HSE06+D3(BJ) predicts that a 2D sheet of CdI2-type magnesium iodide (layer number N = 1) has an electron affinity of 2.43 eV. DFT-PBE predicts that the (11-20) face of InBNP (P3m1, no. 156) (5.1-Å-thick slab) has an electron affinity of 4.57 eV. LAK predicts that the (110) face of HfSnO4 (I41md, no. 109) (7.2-Å-thick slab) has an electron affinity of 5.16 eV. Experimentally, SiO2 (phase not stated) has an electron affinity of 0.9 eV. DFT-PBEsol gives the (0001) face of low quartz (silica) (7.3-Å-thick slab) an electron affinity of 4.92 eV. DFT-PBE predicts that a sheet of MoSe2 has an electron affinity of 3.66 eV. DFT-PBEsol predicts that a 2D sheet of W2Mo2Se3STe4 (remark: doubtful) has an electron affinity of 4.32 eV. PBE+D3(BJ) predicts that a 2D sheet of Mo3SeS5 (Cm, no. 8) (2-layer) (remark: doubtful) has an electron affinity of 3.95 eV. WC gives the (010) surface of Ti2N2O (Cmc21) (6.0 Å film) an electron affinity of 2.35 eV. r2SCAN+rVV10 predicts that a sheet of SnPtSe4 (P2/m) (2 layers) has an electron affinity of 4.77 eV. DFT (LDA) gives a 2D sheet of BiSbTe3 (R3m, no. 160) (2-layer) (remark: doubtful) an electron affinity of 4.63 eV. DFT-PBEsol predicts that the (110) face of Na2BrCl (P4/mmm, no. 123) (8.7-Å-thick slab) has an electron affinity of 1.92 eV. PBE+D3(BJ) gives the (11-20) face of CaFCl (P63/mmc, no. 194) (7.8-Å-thick slab) an electron affinity of 1.80 eV.